Simulation summary

According to r2SCAN, Nb4SiC3 (P6_3/mmc) has a resistivity times mean free path along worst axis of 15.5 ×10⁻¹⁶ Ω m².

At the r2SCAN level, CaPd4Zn2Ga (R-3m) shows a resistivity times mean free path along worst axis of 17.3 ×10⁻¹⁶ Ω m².

At the r2SCAN level, La2Rh4PtSn3 (P-4m2) shows a resistivity times mean free path along worst axis of 38.6 ×10⁻¹⁶ Ω m².

At the r2SCAN level, SrRh2Al10 (Cmcm) shows a resistivity times mean free path along worst axis of 39.9 ×10⁻¹⁶ Ω m².